First-principles data

According to TM, HgPb₅S₃Te₃ in P3m1, #156 has a threshold energy for strong absorption (10 per micrometer) of 1.013 eV, an optical reflectivity at a wavelength of 589 nm of 57.12 %, a 589 nm refractive index of 5.279, a k at 589 nm of 3.134, a 193 nm refractive index of 1.235 and a k at 193 nm of 1.844. At the DFT-r2SCAN level, Bi₂PdZr₆ in P-62m, #189 shows a DOS within ~0.2 eV of E_F of 0.643 states/eV per atom. According to PET-OMat-S (machine-learned potential), ordered Ba₀.₂₅Ca₀.₇₅S in Cmmm, #65 has a bulk modulus B of 52 GPa. According to DFT-r2SCAN, TaPb₅Sb₃O₁₅ in P3m1, #156 has a density of 9.342 g cm⁻³, a mean distance to the closest neighbouring atom of 2.065 angstrom, an a of 5.691 angstrom, a lattice constant c of 11.55 angstrom and an avg. 1NN shell distance (Pb site) of 2.605 angstrom. At the SevenNet-l3i5 (machine-learned potential) level, AsCu₃ in Pm-3m, #221 shows a G_Hill of 9.76 GPa, a Young's modulus E in the Hill approximation of 28.50 GPa, a c11 of 152.2 GPa, a c12 of 100.5 GPa, a c44 of 4.38 GPa and a ν_H of 0.460. According to DFT-r2SCAN, AuPt₄CrP in P4/mmm, #123 has a DOS within ~0.2 eV of E_F of 0.639 states/eV per atom, a degree of spin polarisation around E_F of 63.61 %, a G_Hill of 51.90 GPa, a Young's modulus E in the Hill approximation of 143.8 GPa, a c11 of 262.4 GPa and a c12 of 219.2 GPa. According to DD-RSH-CAM, PTeF3 in Pmn21 (at 8 GPa) has a calculated minimum direct band gap of 4.147 eV. At the DFT (LDA) level, GaFeV in I4mm, #107 (remark: doubtful: it includes the strain energy of another functional's geometry) shows a ΔE_f of -0.28 eV atom⁻¹. At the DFT (LDA) level, Sc3Hf2TaIr6 in Cmmm shows a DOS within ~0.4 eV of E_F of 0.685 states/eV per atom. According to DFT-r2SCAN, AlNi₆Fe₅ in Immm, #71 has a magnetic moment per atom of 1.43 Bohr magnetons per atom. According to HSE12, chalcopyrite AlAgSe₂ in I-42d, #122 has an average electron effective mass of 0.17 mₑ. At the DFT-r2SCAN level, cubic perovskite AlLaO₃ shows a density of 6.556 g cm⁻³, a mean distance to the closest neighbouring atom of 2.049 angstrom, an a of 3.784 angstrom and a mean Al-site bond distance (CN = 6) of 1.892 angstrom. In the lab, AlLaO3 (Pm-3m) shows a = 3.778 Å (perovskite). In the lab, AlLaO3 (pseudocubic perovskite, R-3c) shows a density of 6.51 g/cm³ (single crystal, 298 K).